DFT results

YMgIn [P-62m], electrons
functional: r²SCAN + SOC
remark: The undoped crystal's own electrons and holes change the coefficient by 10 μV/K or more up to 10²¹ per cm³ at 300 K, up to 10²¹ at 600 K and up to 10²¹ at 900 K, and the second set's often at heavier doping and lower temperature too. Those values hang on the overlap, and on giving electrons and holes the same relaxation time. r2SCAN can close a real gap. HSE06 gives these bands no gap
Seebeck coefficient S at T = 900 K and doping concentration 1e+18 cm⁻³: -24 μV/K
Seebeck coefficient S at T = 900 K and doping concentration 1e+19 cm⁻³: -24 μV/K
Seebeck coefficient S at T = 900 K and doping concentration 1e+20 cm⁻³: -28 μV/K
Seebeck coefficient S at T = 900 K and doping concentration 1e+21 cm⁻³: -45 μV/K

KMn(CO3)F [P-6c2]
functional: r²SCAN+U and HSE06
maximum longitudinal piezoelectric coefficient e_33*: 0.15 C/m2
longitudinal piezoelectric d constant maximised over direction: 3.8 pC/N
largest piezoelectric shear constant d: 7.7 pC/N
absolute hydrostatic piezoelectric constant d_h: 0.0 pC/N
maximum longitudinal piezoelectric voltage coefficient g_33*: 58.9 mV m/N
largest electromechanical coupling k_t²: 0.5 %

Zn3V2O8 [Cmce], holes
functional: HSE06 + SOC
Seebeck coefficient S at T = 600 K and doping concentration 1e+18 cm⁻³: 699 μV/K
Seebeck coefficient S at T = 600 K and doping concentration 1e+19 cm⁻³: 501 μV/K
Seebeck coefficient S at T = 600 K and doping concentration 1e+20 cm⁻³: 308 μV/K
Seebeck coefficient S at T = 600 K and doping concentration 1e+21 cm⁻³: 146 μV/K

BaRu4Sb12 [Im-3]
functional: r2SCAN
zero-point volume expansion: 0.30 % of volume
V(300 K): 24.47 A^3/atom
theoretical density at a temperature of 300 K: 7.99 g/cm3
static bulk modulus: 99 GPa
bulk modulus at 0 K: 98 GPa
bulk modulus at room temperature: 95 GPa

GaNbO4 [P2/c]
functional: r2SCAN
main Raman peak position: 826 cm^-1
Raman peak area percent (strongest line): 22
Raman scattering efficiency of the most intense mode: 290 ×10⁻⁹ per cm per sr
spectrally integrated Raman efficiency (all bands): 1300 ×10⁻⁹ per cm per sr
mean optical dielectric constant: 5.02

Gd2OSe2 [Pnma], at 600 K
functional: r2SCAN
intragrain lattice thermal conductivity along a for a grain size of 100 nm: 0.55 W/m·K
phonon thermal conductivity in the b direction inside one 100 nm grain: 2.1 W/m·K
κ_L along c in a single 100 nm grain: 1.0 W/m·K

KNOF₂ [#62]
functional: r2SCAN
specific heat at constant volume at 298 K: 0.979 J/g·K

Y₂NCl₃ [#60]
functional: r2SCAN
rms displacement u_rms of Cl along [100] at T = 298 K: 0.140 Å
rms displacement of Cl along the b axis at 298 K: 0.122 Å
rms thermal displacement of Cl atoms parallel to c at 298 K: 0.115 Å